2H-VSe2 (on the lattice of TaSe2) was studied in r2SCAN+rVV10, where its net magnetization equals 0.33 μB per atom.
Within DFT-PBEsol, GdNiBi in F-43m is found to have a net magnetization of 2.33 μB per atom.
La2FeAlO6 in R-3 (+1.6% biaxial strain in the (0001) plane, other dimensions held) was studied in DFT-PBEsol (remark: doubtful: the run may have ended in a false, metastable or unconverged electronic or spin state), where its net magnetization equals 0.10 μB per atom.
Within DFT-PBEsol, Ba2FeNbO6 in P4/mmm, no. 123 (-1.5% biaxial strain in the (001) plane) (remark: not the ground state) is found to have a net magnetization of 0.38 μB per atom.
YMn6Sn6 in P6/mmm, no. 191 (-1.2% uniaxial strain along [0001]) was studied in DFT-PBE, where its net magnetization equals 0.98 μB per atom.
Mo2Co2Ni in I4/mmm was studied in DFT-PBEsol, where its net magnetization equals 0.54 μB per atom.
B2 HfCo was studied in DFT-r2SCAN (remark: not the ground state; doubtful), where its net magnetization equals 0.49 μB per atom.
Within DFT-PBEsol, Li4Fe3NiO8 in R-3m (-3.6% biaxial strain in the (0001) plane, other dimensions held) (remark: doubtful) is found to have a net magnetization of 0.30 μB per atom.
MnFePdNi in P4mm, no. 99 was studied in DFT-r2SCAN, where its net magnetization equals 2.03 μB per atom.
ordered Cu2Sn0.5Si0.5O4 in I-4, no. 82 was studied in LDA+U, where its net magnetization equals 0.29 μB per atom.
Within MS2, Nd2HgSnO6 in P4/mmm, no. 123 is found to have a net magnetization of 0.66 μB per atom.
Ag3Mn2FeO6 in P-3m1, no. 164 was studied in PBE+U, where its net magnetization equals 0.00 μB per atom.
Within DFT-PBEsol, AgCrS2 in R3m, no. 160 (-4.5% biaxial strain in the (0001) plane) is found to have a net magnetization of 0.75 μB per atom.
Within DFT (LDA), Bh-ordered CoPt is found to have a net magnetization of 1.07 μB per atom. As measured, CoPt (tetragonal, P4/mmm) has a saturation moment per atom of 1.18 μB (low temperature).
ordered Ge0.5Sn0.5MoTe3 in R3, no. 146 (-1.5% biaxial strain in the (0001) plane, other dimensions held) was studied in rev-vdW-DF2, where its net magnetization equals 0.41 μB per atom.
NiAs-type CrTe (+2% uniaxial strain along [11-20]) was studied in optB88-vdW, where its net magnetization equals 1.97 μB per atom. In experiments on unstrained CrTe (NiAs type, P63/mmc), the saturation moment per atom is 1.23 μB.
Within DFT-r2SCAN, V7AgO12 in C2/m, no. 12 is found to have a net magnetization of 0.01 μB per atom.
YCr2Ge in Ama2, no. 40 was studied in DFT-PBE, where its net magnetization equals 0.00 μB per atom.
Within PBE+U, LaFeSc2O6 in I-42m (remark: not the ground state) is found to have a net magnetization of 0.50 μB per atom.
Within DFT-PBEsol, MnCoSi in Pnma, no. 62 is found to have a net magnetization of 1.07 μB per atom.
Within DFT (LDA), NiP2O6 in P-31m, no. 162 (remark: not the ground state) is found to have a net magnetization of 0.22 μB per atom.
Within DFT (LDA), an isolated sheet of Zr2WVSe8 is found to have a net magnetization of 0.08 μB per atom.
Within DFT-r2SCAN, Li4RuCo3O8 in R-3m is found to have a net magnetization of 0.06 μB per atom.
Within PW91, VAg3 in Pm-3m, no. 221 (-0.5% uniaxial strain along [111]) is found to have a net magnetization of 0.87 μB per atom.
W3VSe6Te2 in P3m1, no. 156 was studied in DFT-PBE, where its net magnetization equals 0.07 μB per atom.
Within DFT-PBE, PbFe2O4 in Cc, no. 9 (+0.75% shear strain between [010] and [001]) is found to have a net magnetization of 0.00 μB per atom.
Within PBE+D3(BJ), GaVTe4 in P2/m, no. 10 (-1.5% uniaxial strain along [001]) is found to have a net magnetization of 0.00 μB per atom.
Within DFT-PBEsol, LuFe6Ge3Si3 in P-6m2, no. 187 (+1.6% uniaxial strain along [0001]) is found to have a net magnetization of 0.57 μB per atom.
Within WC, Ti2CrN3 in P-3m1, no. 164 is found to have a net magnetization of 0.32 μB per atom.
Within DFT-r2SCAN, Fe2Co2PtNi3 in P4mm is found to have a net magnetization of 1.51 μB per atom.
CuSiN2 in I-42d, no. 122 (at 2.5 GPa) was studied in DFT (LDA), where its net magnetization equals 0.09 μB per atom.
CdMnS2 in R-3m, no. 166 (on the lattice of CdMnSe2) was studied in DFT-PBE, where its net magnetization equals 0.00 μB per atom.